We ran WC on CaAu4Sn (F-43m) (remark: doubtful: it includes the strain energy of another functional's geometry) and found that its heat of formation is -0.43 eV atom⁻¹.

When Sc3In3HfSe8 (No. 166) is calculated with PBEsol, the heat of formation is -1.22 eV atom⁻¹.

When Ni2CuSn (No. 216) is calculated with PET-OMat-S (machine-learned potential), the heat of formation is -0.06 eV atom⁻¹.

When Ta2Nb3Hg (No. 65) is calculated with PBEsol, the heat of formation is 0.06 eV atom⁻¹.